Computed values

At the r2SCAN's bands fitted to HSE06's (without spin-orbit coupling) level, NaZn2GaTe4 in #121 (temperature: 300, bands: hse06, carriers: holes, doping: 19) shows an Eg (HSE06) of the input bands of 1.90 eV.

At the r2SCAN's bands fitted to HSE06's (without spin-orbit coupling) level, ordered In0.125Ga0.875As in #216 (temperature: 600, bands: hse06, carriers: holes, doping: 19) shows an Eg (HSE06) of the input bands of 1.12 eV.

According to r2SCAN's bands fitted to HSE06's (without spin-orbit coupling), Mo2SbAs3O12 in #6 (temperature: 900, bands: hse06, carriers: electrons, doping: 19) has an Eg (HSE06) of the input bands of 3.11 eV.

According to r2SCAN's bands fitted to HSE06's (without spin-orbit coupling), SrZnOSe in #186 (temperature: 600, bands: hse06, carriers: holes, doping: 19) has an Eg (HSE06) of the input bands of 3.26 eV.

According to r2SCAN's bands fitted to HSE06's (without spin-orbit coupling), chalcopyrite BeSnAs2 (temperature: 900, bands: hse06, carriers: holes, doping: 19) has an Eg (HSE06) of the input bands of 1.33 eV.

At the r2SCAN's bands fitted to HSE06's (without spin-orbit coupling) level, Bi2OSe2 in C2/m (temperature: 600, bands: hse06, carriers: electrons, doping: 19) shows an Eg (HSE06) of the input bands of 1.41 eV.

According to r2SCAN's bands fitted to HSE06's (without spin-orbit coupling), BiGa2S4 in P4/nnc (temperature: 600, bands: hse06, carriers: electrons, doping: 19) has an Eg (HSE06) of the input bands of 3.27 eV.

According to r2SCAN's bands fitted to HSE06's (without spin-orbit coupling), LiNbO3-type ZnSnO3 in #161 (temperature: 300, bands: hse06, carriers: electrons, doping: 19) has an Eg (HSE06) of the input bands of 3.13 eV.